{"formula": "MnPt7Si2", "sg": "I4/mmm", "case": "-3% uniaxial strain along [001]", "xc": "PET-OMat-S (machine-learned potential)", "volume [Å³ per atom]": 15.4}